HfMoN2 in Pnma was studied in DFT-HSE06, where its ρ equals 11.72 g/cm^3 and its energy relative to the most stable decomposition products equals -1 meV/atom.